| compound | case | functional | remark | result |
|---|---|---|---|---|
| SiCl2OH(ads) → SiCl2(ads) + OH(ads) on hexagonal MoSi2(10-11) (Si termination) | - | RPBE//rev-vdW-DF2 | not checked against measurements | reaction energy relative to isolated adsorbed species, without coadsorbate interactions -0.08 eV |
| H-terminated Si(001)-(2×1) except at the reaction site | reaction PH3(g) → PH2* + H* (dissociative adsorption) at the two atoms of one dimer (bare Si and bare Si), 2.36 nm² cell | HSE06-D3(BJ)//r²SCAN+rVV10 with a CCSD(T) cluster correction | not checked against measurements | adsorption energy prior to reaction, negative for binding -1.03 eV; reaction energy relative to the separated reactants -2.47 eV |